Computed values

When HfZr3Nb2N6 (space group P3m1, trigonal) (+1% biaxial strain in the (0001) plane) is calculated with r²SCAN, the V/N is 11.7 A^3/atom.

When NaLaI4 (space group Pmc21) is calculated with PET-MAD-S 1.6 (machine-learned potential), the formation energy from the elements is -1.80 eV per atom.

We ran r2SCAN+rVV10 on Pb2SrIrO6 (space group Fm-3m, cubic) and found that its calculated E_gap is 0.00 eV.

We ran MACE-MPA-0 (machine-learned potential) on Fe3Co6GeSi2 (space group P-3m1, trigonal) and found that its compression modulus is 228 GPa.

We ran LDA on B2 CoAl and found that its single-crystal elastic constant C44 is 157.3 GPa.

We ran r²SCAN on rhombohedral BiAlO3 and found that its calculated E_gap is 3.37 eV.

We ran GGA-PBE on PbSn4Se5 (space group I4/mmm, tetragonal) (+2.4% biaxial strain in the (001) plane, other dimensions held) and found that its average in-plane normal stress (+ tensile, − compressive) is 2.666 GPa.

When cubic perovskite PbSnO3 is calculated with TPSS (remark: doubtful), the hole conductivity effective mass (directional harmonic mean) is 1.434 m₀.

When alpha-SnSe (+0.75% uniaxial strain along [010]) is calculated with LDA (remark: doubtful), the conduction-band effective mass is 0.13 m₀.

We ran PBE+U on Li2MgCr3O8 (space group R-3m, rhombohedral) and found that its V/N is 10.4 A^3/atom.

We ran GGA-PBE on La2PbHfO6 (space group R-3, rhombohedral) (+3% biaxial strain in the (0001) plane, other dimensions held) and found that its calculated lowest direct band-gap energy E_dir is 2.629 eV.

We ran PET-MAD-S 1.6 (machine-learned potential) on Ga6SbPS4 (space group C2/m, monoclinic) and found that its V/N is 18.7 A^3/atom.